DFT results

OsEuSi (P4/nmm) by r2SCAN => site moments (Eu) 6.81 μB, site moments (Os) -0.10 μB
LiGeSe2 (P-1) by r2SCAN => mean Bader charge (Li) 0.91 e, mean Bader charge (Ge) 0.77 e, mean Bader charge (Se) -0.84 e